{"compound": "calcium titanate-type magnesium aluminate", "system": "Ag atom occupying an Al lattice site (Ag_Al), 1 in every 12 substituted", "method": "hybrid DFT (HSE06)", "substitution energy [eV]": 10.3}
{"compound": "CuAu-ordered CuInS2", "space_group": "P-4m2", "system": "Hf substituting for In, 1 in 8", "method": "DFT (r2SCAN)", "substitution energy [eV]": -1.0}
{"compound": "orthorhombic nickel selenate (NiSeO4)", "space_group": "No. 63", "system": "Te atom occupying a Se lattice site (Te_Se), 1 in every 6 substituted", "method": "hybrid DFT (HSE06)", "remark": "doubtful: it includes the strain energy of another functional's geometry", "substitution energy [eV]": -0.1}
{"compound": "cubic Ta-Mo-Fe compound TaMoFe4", "space_group": "No. 216", "system": "Mn atom occupying a Mo lattice site (Mn_Mo), 1 in every 4 substituted", "method": "mBEEF", "remark": "doubtful: it includes the strain energy of another functional's geometry", "substitution energy [eV]": -0.7}
{"compound": "tetragonal Rh-Pd-Cu compound Rh2PdCu9", "space_group": "No. 123", "system": "Ni atom occupying a Cu lattice site (Ni_Cu) (site 3 of 4), 1 in every 36 substituted", "method": "hybrid DFT (HSE06)", "remark": "doubtful: it includes the strain energy of another functional's geometry", "substitution energy [eV]": 0.4}
{"compound": "Mg5Sc3", "space_group": "Cmmm", "system": "Lu substituting for Sc (14-fold site), 1 in 12", "method": "DFT-PBEsol", "substitution energy [eV]": 0.1}
{"compound": "beta-lead dioxide", "system": "Al atom occupying a Pb lattice site (Al_Pb), 1 in every 8 substituted", "method": "MS-PBEl", "substitution energy [eV]": -3.2}
{"compound": "orthorhombic Cu2CdGeSe2Te2", "space_group": "No. 42", "system": "As atom occupying a Te lattice site (As_Te), 1 in every 8 substituted", "method": "DFT-PBEsol", "substitution energy [eV]": 0.5}
{"compound": "rocksalt magnesium selenide", "space_group": "No. 225", "system": "Lu atom occupying a Mg lattice site (Lu_Mg), 1 in every 27 substituted", "method": "r²SCAN+SOC", "remark": "doubtful", "substitution energy [eV]": -0.2}
{"compound": "triclinic ordered Sn0.4Ge0.2Si0.4", "space_group": "No. 1", "system": "Ga atom occupying a Sn lattice site (Ga_Sn) (site 2 of 4), 1 in every 12 substituted", "method": "r²SCAN+SOC", "remark": "doubtful: it includes the strain energy of another functional's geometry", "substitution energy [eV]": -0.1}
{"compound": "orthorhombic ordered BaAg2Ga1.5Al0.5", "space_group": "No. 21", "system": "In atom occupying an Ag lattice site (In_Ag) (site 1 of 3), 1 in every 12 substituted", "method": "MS-PBEl", "remark": "doubtful: it includes the strain energy of another functional's geometry", "substitution energy [eV]": -0.5}
{"compound": "cubic Ca-Cu-In compound CaCu4In", "space_group": "No. 216", "system": "Ti atom occupying a Ca lattice site (Ti_Ca), 1 in every 4 substituted", "method": "r²SCAN+SOC", "substitution energy [eV]": 0.4}
{"compound": "cubic Au-Cu compound Au3Cu", "space_group": "No. 221", "system": "Sc atom occupying an Au lattice site (Sc_Au), 1 in every 24 substituted", "method": "r²SCAN+D3(BJ)-ATM", "substitution energy [eV]": -2.0}
{"compound": "tetragonal tin titanium oxide Sn2TiO4", "space_group": "No. 135", "system": "Hf atom occupying a Sn lattice site (Hf_Sn), 1 in every 8 substituted", "method": "SCAN", "remark": "doubtful: it includes the strain energy of another functional's geometry", "substitution energy [eV]": -2.3}
{"compound": "ZrCoSi", "space_group": "Pnma", "system": "Al substituting for Si, 1 in 8", "method": "DFT (r2SCAN)", "substitution energy [eV]": 1.2}
{"compound": "monoclinic ordered CuAlS1.5Se0.5", "space_group": "No. 5", "system": "Pb atom occupying an Al lattice site (Pb_Al), 1 in every 8 substituted", "method": "DFT (r2SCAN)", "substitution energy [eV]": 3.0}
{"compound": "chalcopyrite cadmium silicon arsenide", "system": "Zr atom occupying a Cd lattice site (Zr_Cd), 1 in every 8 substituted", "method": "DFT (r2SCAN)", "substitution energy [eV]": 0.6}
{"compound": "tetragonal dizirconium silicide (Zr2Si)", "space_group": "No. 140", "system": "Pb atom occupying a Si lattice site (Pb_Si), 1 in every 8 substituted", "method": "DFT (LDA)", "remark": "doubtful: it includes the strain energy of another functional's geometry", "substitution energy [eV]": 2.0}
{"compound": "tetragonal V-Mn-Fe compound V3Mn2Fe", "space_group": "No. 123", "system": "Cr atom occupying a Mn lattice site (Cr_Mn), 1 in every 8 substituted", "method": "DFT (r2SCAN)", "remark": "doubtful", "substitution energy [eV]": 0.4}
{"compound": "InAl3P4", "space_group": "Pm", "system": "Si substituting for Al (site 2 of 3), 1 in 12", "method": "DFT-PBEsol", "substitution energy [eV]": 1.7}
{"compound": "hexagonal lanthanum manganese aluminum sulfide La3MnAlS7", "space_group": "No. 173", "system": "Y atom occupying a La lattice site (Y_La), 1 in every 6 substituted", "method": "hybrid DFT (HSE06)", "remark": "not the ground state", "substitution energy [eV]": 0.5}
{"compound": "trigonal Zr3IrRhAuZn3", "space_group": "No. 143", "system": "Li atom occupying a Zn lattice site (Li_Zn), 1 in every 9 substituted", "method": "DFT (LDA)", "remark": "doubtful: it includes the strain energy of another functional's geometry", "substitution energy [eV]": 0.4}
{"compound": "monoclinic indium gallium aluminum antimonide InGa2Al3Sb6", "space_group": "No. 8", "system": "Ge atom occupying a Ga lattice site (Ge_Ga) (site 2 of 2), 1 in every 6 substituted", "method": "r²SCAN+rVV10", "remark": "doubtful", "substitution energy [eV]": 1.1}
{"compound": "AlB2-type MgB2", "space_group": "P6/mmm", "system": "Sc substituting for Mg, 1 in 24", "method": "DFT (r2SCAN)", "substitution energy [eV]": -2.2}
{"compound": "cubic niobium-tin", "system": "Zr atom occupying a Nb lattice site (Zr_Nb), 1 in every 24 substituted", "method": "N12", "remark": "doubtful: it includes the strain energy of another functional's geometry", "substitution energy [eV]": 0.0}
{"compound": "tetragonal Nb-W-Mo compound Nb3WMo4", "space_group": "No. 123", "system": "Bi atom occupying a W lattice site (Bi_W), 1 in every 4 substituted", "method": "hybrid DFT (HSE06)", "substitution energy [eV]": 3.0}
{"compound": "trigonal Ge2As2Te5", "space_group": "No. 164", "system": "Bi atom occupying an As lattice site (Bi_As), 1 in every 8 substituted", "method": "hybrid DFT (HSE06)", "remark": "doubtful: it includes the strain energy of another functional's geometry", "substitution energy [eV]": -0.6}
{"compound": "trigonal mercury polonide (HgPo)", "space_group": "No. 152", "system": "Cu atom occupying a Hg lattice site (Cu_Hg), 1 in every 12 substituted", "method": "SCAN", "remark": "doubtful: it includes the strain energy of another functional's geometry", "substitution energy [eV]": 0.5}
{"compound": "cubic Ti-Rh-Al compound Ti6Rh7Al16", "space_group": "No. 225", "system": "Cd atom occupying an Al lattice site (Cd_Al) (9-fold site), 1 in every 16 substituted", "method": "MS1", "remark": "doubtful: it includes the strain energy of another functional's geometry", "substitution energy [eV]": 2.1}
{"compound": "tetragonal calcium cobalt nickel nitride Ca2CoNiN2", "space_group": "No. 136", "system": "P atom occupying a N lattice site (P_N), 1 in every 8 substituted", "method": "r²SCAN+rVV10", "remark": "doubtful: it includes the strain energy of another functional's geometry", "substitution energy [eV]": 2.0}
{"compound": "C15 TiCo2", "space_group": "Fd-3m", "system": "Pt substituting for Co, 1 in 16", "method": "SevenNet-0 (machine-learned potential)", "substitution energy [eV]": -0.6}
{"compound": "monoclinic gallium aluminum nitride Ga3Al4N7", "space_group": "No. 8", "system": "Zn atom occupying a Ga lattice site (Zn_Ga) (site 1 of 3), 1 in every 6 substituted", "method": "hybrid DFT (HSE06)", "substitution energy [eV]": 3.2}